{"formula": "Ru7Co", "sg": "P-6m2", "xc": "GGA-PBEsol", "lattice constant a [Å]": 2.678, "lattice constant c [Å]": 16.75, "density [g/cm³]": 12.24, "mean distance to the nearest neighbour [Å]": 2.590, "shortest distance between two atoms [Å]": 2.533}
{"formula": "(110)-oriented AgHS surface", "sg": "Ama2", "case": "slab thickness = 6.5 Å", "xc": "r²SCAN", "ionization potential [eV]": 5.68}